Simulation summary

HSE06 run on cubic Hf2MoAu [No. 225] finished: elastic stiffness constant C44 = 74.42 GPa, polycrystalline Poisson's ratio ν (Hill average) = 0.328, isotropic aggregate VP = 4.178 km/s, transverse wave speed cT in a polycrystalline solid = 2.115 km/s, Debye temperature ΘD from the average sound velocity = 266.4 K
MACE-MPA-0 (machine-learned potential) run on tetragonal Y3FeNi2 [No. 123] finished: elastic stiffness constant C44 = 26.06 GPa, polycrystalline Poisson's ratio ν (Hill average) = 0.301, isotropic aggregate VP = 4.203 km/s, transverse wave speed cT in a polycrystalline solid = 2.244 km/s, Debye temperature ΘD from the average sound velocity = 276.8 K